{"formula": "WCs3AsSe3", "sg": "Pnma", "case": "(010) slab", "xc": "DFT (r2SCAN)", "surface energy γ [J/m²]": 0.2}
{"formula": "Sn2Sc3Ba2O2", "sg": "I4/mmm", "case": "(116) slab", "xc": "DFT (r2SCAN)", "surface energy γ [J/m²]": 0.8}
{"formula": "TiBeGa", "sg": "P63/mmc", "case": "(10-14) surface", "xc": "DFT (r2SCAN)", "surface energy γ [J/m²]": 2.0}
{"formula": "Pd2RhCa3Sr3", "sg": "P-62m", "case": "(0001) slab", "xc": "DFT (r2SCAN)", "surface energy γ [J/m²]": 0.6}
{"formula": "ordered Mg0.5Cd0.5As2", "sg": "F222", "case": "(100) slab", "xc": "DFT (r2SCAN)", "surface energy γ [J/m²]": 0.6}
{"formula": "Sc2Sr2O5", "sg": "Ima2", "case": "(010) slab", "xc": "DFT (r2SCAN)", "surface energy γ [J/m²]": 1.2}
{"formula": "CoHfGe", "sg": "Pnma", "case": "(201) slab", "xc": "DFT (r2SCAN)", "surface energy γ [J/m²]": 2.2}
{"formula": "Th2C", "sg": "P-3m1", "case": "(01-12) slab", "xc": "DFT (r2SCAN)", "surface energy γ [J/m²]": 1.1}
{"formula": "Al4SiC4", "sg": "P63mc", "case": "(10-10) slab", "xc": "DFT (r2SCAN)", "surface energy γ [J/m²]": 1.8}
{"formula": "Ga2Zn8O11", "sg": "P-3m1", "case": "(0001) slab", "xc": "DFT (r2SCAN)", "surface energy γ [J/m²]": 0.1}
{"formula": "Na2LiBa4AgTe4F4", "sg": "P222", "case": "(111) surface", "xc": "r2SCAN+rVV10", "surface energy γ [J/m²]": 0.6}
{"formula": "Al2Cd2C", "sg": "R-3m", "case": "(01-12) slab", "xc": "DFT (r2SCAN)", "surface energy γ [J/m²]": 0.9}
{"formula": "TiB2 (titanium diboride)", "sg": "I41/amd", "case": "(101) slab", "xc": "DFT (r2SCAN)", "surface energy γ [J/m²]": 3.9}
{"formula": "Ir2Nd2BaH12Te", "sg": "C2/m", "case": "(10-1) slab", "xc": "DFT (r2SCAN)", "surface energy γ [J/m²]": 0.5}
{"formula": "CaBe2As2", "sg": "Pnma", "case": "(102) surface", "xc": "r2SCAN+rVV10", "surface energy γ [J/m²]": 0.9}
{"formula": "Mn4Sr3NaO12", "sg": "P-3m1", "case": "(10-12) slab", "xc": "DFT (r2SCAN)", "surface energy γ [J/m²]": 1.0}